1. Ge$_4$SSe$_3$ (Pm), under 4 GPa: LDA V/N 19.5 Å3/atom
2. GeSiC$_2$ (R3m), under 4 GPa: GFN1-xTB (tight binding) V/N 12.3 Å3/atom
3. TiMoS4 (P-6m2), +1.5% biaxial strain in the (0001) plane: r2SCAN+D3(BJ) E(ε) − E(0) 6.020 meV/atom, ⟨σ$_∥$⟩ (tension positive) 3.615 GPa
4. CdZnF$_4$ (cadmium zinc fluoride), two-dimensional crystal, uniaxially strained by +1.2% along a shortest lattice vector: PW91 (remark: doubtful) hole effective mass m$_h$* harmonically averaged over directions 3.123 m_e
5. LuAg$_2$GaO$_4$ (lutetium silver gallium oxide) (P1): r²SCAN electron effective mass m* 0.41 m_e
6. L12 Pd3Fe (Pm-3m), -1.2% biaxial strain in the (001) plane: PET-OMat-S (machine-learned potential) V/N 14.5 Å3/atom
7. Hf2ZrS3Se3, sheet: PBEsol computed direct band gap 0.656 eV
8. Mn-Ni-Sn compound Mn$_3$Ni$_3$Sn$_2$ (Pm), under uniaxial strain of -2.4% in the [100] direction: r²SCAN DOS within ~0.2 eV of E$_F$ 0.520 states/eV per atom, near-E$_F$ spin polarization -8.96 %, largest atomic spin magnetic moment 3.746 Bohr magnetons
9. Co$_2$MnMoO$_8$ (cobalt manganese molybdenum oxide) (C2/m): PBE+U ΔE$_f$ -1.55 eV per atom
10. HfZr$_2$TiO$_8$ (hafnium zirconium titanium oxide) (C222), C222-ordered, unlike-pair fraction 50%: r²SCAN ΔE relative to the C222 ordered structure (100% unlike pairs) 0.604 meV/atom
11. HfZr3S8 (Pmm2): PBE (remark: without LO-TO splitting) ω$_{max}$(Γ) 364 cm-1
12. Ni-Cu-Al compound NiCuAl$_2$ (P$\bar{6}$m2), using the AgCuAl$_2$ cell parameters: RPBE DOS within ~0.2 eV of E$_F$ 0.448 states/eV per atom